First-principles data

r2SCAN predicts that a H–Cl defect pair (H_i–Cl_O) in corundum (aluminum oxide) (charge 0, C1 symmetry, atom: the defect's H, with 2 Al as neighbours) has an angle between two H–Al bonds at the central hydrogen atom of 178 deg.

r2SCAN+rVV10 gives the reaction C-H* + MoO2Cl2 → C-MoO2Cl* + HCl (ligand exchange on a hydrogen-ended surface) on diamond(111), with one H on each top C atom (0.88 nm² cell) (remark: not checked against measurements) an activation barrier relative to the adsorbed state of 3.64 eV, a saddle-point energy relative to the separated reactants of 3.23 eV, an Ea,rev (from adsorbed products) of 1.90 eV and an Ea,overall incl. desorption (largest energy increase from any state to a later one) of 3.64 eV.

r2SCAN predicts that wurtzite-type Al0.75Sc0.25N with lanthanum substituted on 2.08% of the cation sites (unstressed single-domain crystal, disorder represented by a single Al35Sc12LaN48 quasirandom cell) (remark: not checked against measurements) has an e33 piezoelectric coefficient of 2.15 C/m², an e31 piezoelectric coefficient of -0.67 C/m², an e15 piezoelectric coefficient of -0.32 C/m² and an effective e31 of a clamped film of -1.73 C/m².

r2SCAN with HSE06 band edges predicts that W at an interstitial site in tetragonal hafnia (remark: a lower state may be missing; such peaks were too low in GaN) has a photoluminescence peak energy for radiative recombination of a valence-band hole with the defect in charge state +3 of 1.71 eV.